Task: estimate the r2SCAN result for MnMgRbCsF$_{6}$ (Pmmm).
Answer: transverse speed of sound in a polycrystal 2.942 km/s and elastic Debye temperature 397.3 K

Q: What does PET-OMat-S (machine-learned potential) give for In$_{4}$Ni$_{4}$CaNa (P$\bar{1}$)?
A: The transverse speed of sound in a polycrystal is 1.882 km/s and the elastic Debye temperature is 230.0 K.

Q: What does r2SCAN give for GaZn$_{3}$Y$_{2}$La$_{2}$ (R3m)?
A: The transverse speed of sound in a polycrystal is 2.229 km/s and the elastic Debye temperature is 253.5 K.

Task: estimate the SevenNet-l3i5 (machine-learned potential) result for ordered Cs$_{0.75}$K$_{0.25}$AgF$_{3}$ (P422).
Answer: transverse speed of sound in a polycrystal 1.319 km/s and elastic Debye temperature 167.7 K

Task: estimate the GAM result for Sc2AlInN4 (Pm).
Answer: transverse speed of sound in a polycrystal 3.699 km/s and elastic Debye temperature 510.7 K

Task: estimate the MACE-MPA-0+D3(BJ) (machine-learned potential) result for Ca2LaInSe2S2 (P2/m).
Answer: transverse speed of sound in a polycrystal 2.268 km/s and elastic Debye temperature 253.1 K

Q: What does r2SCAN give for ordered LaZnAl$_{0.25}$In$_{0.75}$ (Pm)?
A: The transverse speed of sound in a polycrystal is 2.402 km/s and the elastic Debye temperature is 271.1 K.

Task: estimate the PBEsol result for Li$_{2}$SiTeSe$_{2}$ (Cmc2$_{1}$).
Answer: transverse speed of sound in a polycrystal 1.763 km/s and elastic Debye temperature 202.1 K

Q: What does r2SCAN give for Cu$_{3}$Ti$_{2}$Ta$_{2}$ (P3m1)?
A: The transverse speed of sound in a polycrystal is 2.595 km/s and the elastic Debye temperature is 353.0 K.

Task: estimate the MACE-MPA-0 (machine-learned potential) result for Zr2TaVNb12 (Imm2).
Answer: transverse speed of sound in a polycrystal 1.272 km/s and elastic Debye temperature 163.2 K

Q: What does MACE-MPA-0+D3(BJ) (machine-learned potential) give for Ta$_{2}$ScLuO$_{8}$ (P2)?
A: The transverse speed of sound in a polycrystal is 2.770 km/s and the elastic Debye temperature is 402.4 K.

Q: What does MACE-MPA-0 (machine-learned potential) give for ordered Cs$_{2}$S$_{0.5}$Te$_{0.25}$Se$_{0.25}$ (C2/m)?
A: The transverse speed of sound in a polycrystal is 1.382 km/s and the elastic Debye temperature is 124.4 K.

Q: What does SevenNet-0 (machine-learned potential) give for Al$_{3}$Rh$_{8}$Mn$_{4}$Si (Pm$\bar{3}$m)?
A: The transverse speed of sound in a polycrystal is 2.182 km/s and the elastic Debye temperature is 307.4 K.

Q: What does SevenNet-l3i5 (machine-learned potential) give for PdNi$_{7}$Se$_{8}$ (P$\bar{3}$m1)?
A: The transverse speed of sound in a polycrystal is 1.555 km/s and the elastic Debye temperature is 209.7 K.

Q: What does PBEsol give for Zr$_{6}$N$_{6}$Te$_{2}$S (P$\bar{3}$1m)?
A: The transverse speed of sound in a polycrystal is 3.410 km/s and the elastic Debye temperature is 452.0 K.

Task: estimate the MACE-MPA-0 (machine-learned potential) result for ordered AgCuCdSn$_{0.5}$Ge$_{0.5}$Se$_{4}$ (C2).
Answer: transverse speed of sound in a polycrystal 1.597 km/s and elastic Debye temperature 179.8 K

Q: What does PET-OMat-S (machine-learned potential) give for ordered Mg$_{0.2}$Zn$_{0.4}$Hg$_{0.4}$S$_{0.6}$Se$_{0.4}$ (C2)?
A: The transverse speed of sound in a polycrystal is 1.913 km/s and the elastic Debye temperature is 219.3 K.

Task: estimate the PET-OMat-S (machine-learned potential) result for Pt$_{5}$Pd$_{3}$Cr$_{2}$ (Pm) (remark: not the ground state).
Answer: transverse speed of sound in a polycrystal 2.229 km/s and elastic Debye temperature 300.0 K

Task: estimate the PBEsol result for Zn$_{2}$Pd$_{3}$Ti (P4/mmm).
Answer: transverse speed of sound in a polycrystal 2.490 km/s and elastic Debye temperature 344.2 K

Q: What does MACE-MPA-0 (machine-learned potential) give for Sc8ZnCuSe2S4 (C2/m)?
A: The transverse speed of sound in a polycrystal is 3.329 km/s and the elastic Debye temperature is 415.3 K.

Task: estimate the HSE06 result for Mn2Al3Ga3 (C222) (remark: doubtful).
Answer: transverse speed of sound in a polycrystal 2.683 km/s and elastic Debye temperature 351.6 K

Q: What does PET-OMAD-S (machine-learned potential) give for ordered YSc$_{2}$In$_{0.5}$Ga$_{0.5}$C (I4/mmm)?
A: The transverse speed of sound in a polycrystal is 3.968 km/s and the elastic Debye temperature is 483.4 K.

Task: estimate the PET-OMat-S (machine-learned potential) result for SnPdNi$_{5}$Sr$_{2}$ (Cm).
Answer: transverse speed of sound in a polycrystal 1.893 km/s and elastic Debye temperature 242.9 K

Q: What does MACE-MPA-0 (machine-learned potential) give for W$_{3}$V$_{2}$Nb$_{3}$ (Cmmm)?
A: The transverse speed of sound in a polycrystal is 2.415 km/s and the elastic Debye temperature is 319.5 K.

Task: estimate the SevenNet-l3i5 (machine-learned potential) result for Zr$_{2}$Hf$_{2}$C$_{2}$SO (P2/m).
Answer: transverse speed of sound in a polycrystal 2.831 km/s and elastic Debye temperature 392.1 K

Task: estimate the MACE-MPA-0 (machine-learned potential) result for SnHgCu$_{2}$Se$_{3}$S (Cm).
Answer: transverse speed of sound in a polycrystal 1.718 km/s and elastic Debye temperature 197.7 K

Task: estimate the MACE-MPA-0+D3(BJ) (machine-learned potential) result for ScLu$_{3}$H$_{4}$O$_{4}$Se$_{4}$ (Cm).
Answer: transverse speed of sound in a polycrystal 2.102 km/s and elastic Debye temperature 284.0 K

Task: estimate the PBEsol result for Pd$_{8}$Mn (I4/mmm).
Answer: transverse speed of sound in a polycrystal 2.347 km/s and elastic Debye temperature 322.6 K

Task: estimate the r2SCAN result for Ca$_{4}$PoTe$_{3}$ (Pm$\bar{3}$m).
Answer: transverse speed of sound in a polycrystal 2.328 km/s and elastic Debye temperature 238.9 K

Task: estimate the PBEsol result for Rh$_{4}$VMg$_{3}$ (P4/mmm).
Answer: transverse speed of sound in a polycrystal 2.872 km/s and elastic Debye temperature 394.1 K

Q: What does PBEsol give for ordered AgAlSe$_{0.5}$S$_{1.5}$ (C2)?
A: The transverse speed of sound in a polycrystal is 2.137 km/s, the elastic Debye temperature is 258.0 K and the hole mass (harmonic mean over directions) is 0.555 m_e.

Q: What does SevenNet-0 (machine-learned potential) give for ordered Mo$_{3}$Sb$_{0.5}$As$_{0.5}$ (Pm$\bar{3}$)?
A: The transverse speed of sound in a polycrystal is 2.551 km/s and the elastic Debye temperature is 339.9 K.